{"compound": "GaInAsSb", "space_group": "#25", "system": "-4.5% axial strain in the [100] direction", "method": "SG4", "strain energy E_s [meV per atom]": 12.13, "σ_uniaxial (tensile > 0) [GPa]": -3.084}
{"compound": "MnCoNi4", "space_group": "Pmm2", "method": "PBEsol", "bulk elastic modulus [GPa]": 179}
{"compound": "TaNiP2", "space_group": "#194", "method": "r2SCAN", "ΔH_f [eV atom⁻¹]": -0.8}
{"compound": "PbNa2I4", "space_group": "#65", "system": "+2.4% biaxial strain parallel to (001)", "method": "HSE06", "theoretical min. direct gap [eV]": 3.851}